Simulation summary

## CO₂ [P6₂22]
evGW0@r2SCAN results
calculated band gap: 10.0 eV

## SrPb2Te3 [P-3m1]
LDA results
bulk modulus: 46 GPa

## La2PdAl [P4/mmm]
LDA results
density of states within about 0.2 eV of the Fermi level: 0.878 states/eV per atom
mean Fermi velocity: 4.191 10⁵ m/s

## La2YScO6 [P-6m2]
PET-OMat-S (machine-learned potential) results
volume: 20 Å³ per atom